First-principles data

Crystal & Space group & Functional & Static relative permittivity \\
\hline
ThHf2O6 & C2/m & PBE0 & 16.6 \\
La2CuSbS5 & Pnma & r2SCAN+rVV10 & 42.8 \\